Calculated properties

[r²SCAN] RbCdAlF6 (Imma): formation enthalpy = -3.26 eV/atom
[r²SCAN+rVV10] PdS2Cl6 (P-1): electron effective mass along a direction 8° from [001] = 0.86 m₀, effective mass of electrons at an angle of 25° to [110] = 2.7 m₀, effective mass of electrons at an angle of 26° to [1−10] = 15 m₀
[r²SCAN] Y3AgZn8 (R3m): bulk elastic modulus = 79 GPa
[r²SCAN] YPd2Sn2 (P4/nmm): stiffness coefficient c11 = 126 GPa, stiffness coefficient c12 = 79.8 GPa, stiffness coefficient c13 = 98.5 GPa, stiffness coefficient c33 = 144 GPa, stiffness coefficient c44 = 18.8 GPa, stiffness coefficient c66 = 27.8 GPa
[r²SCAN+rVV10] La4NBrCl4 (C2/m): cell volume per atom = 27.4 Å³/atom
[r²SCAN] Ba2Ni3Ga5 (Ibam): lightness (L*) = 76, color coordinate a* = 2, yellowness (b*) = 5, colour coordinate C* (CIELAB) = 5
[r²SCAN] CaNiCuGa (R3m): principal EFG component Vzz at the Ca site = -3.62 ×10²¹ V/m², asymmetry parameter of the electric field gradient at Ca = 0.00, magnitude of e²qQ/h at the Ca site = 3.57 MHz, highest pure quadrupole resonance frequency of calcium = 0.765 MHz, principal EFG component Vzz at the Ni site = 4.12 ×10²¹ V/m², asymmetry parameter of the electric field gradient at Ni = 0.00
[r²SCAN] Ag2Ta3TeS6 (Amm2): ε2^inter(3 eV) = 12, ε2^inter(5 eV) = 9.5
[r²SCAN] SrCrN2 (Cmce): formation enthalpy = -0.94 eV/atom
[r²SCAN] YTaIr (Imma): lightness (L*) = 78, color coordinate a* = -1, yellowness (b*) = 1, colour coordinate C* (CIELAB) = 1
[r²SCAN+SOC] AgSbSiO5 (Pnna): SOC-induced valence-band spin splitting = 0.00 meV, VB spin-splitting coefficient α = 0.00 eV Å, conduction-electron spin splitting = 0.00 meV, k-linear conduction-band spin-splitting coefficient = 0.00 eV Å
[r²SCAN+rVV10] C9H11Br2NO5 (P-1): hull distance = 372 meV/atom, cohesive energy = 4.47 eV/atom, crystal density = 2.21 g cm⁻³
[r²SCAN] PbWO4-III (P21/c): formation enthalpy = -2.06 eV/atom [experiment: PbWO4 (I41/a): formation enthalpy = -1121 kJ/mol (298 K)]
[r²SCAN] HfTiCSb (P63mc): width of the hyperbolic frequency range = 0.00 eV, average interband ε₂ between 800 and 2500 nm = 31
[r²SCAN] Ti2TeS2 (P21/m): formation enthalpy = -1.33 eV/atom
[r²SCAN] MoRh7 (Fm-3m): Mo 4d partial density of states at the Fermi level per eV per Mo atom = 0.89, Rh 4d partial density of states at the Fermi level per eV per Rh atom = 0.96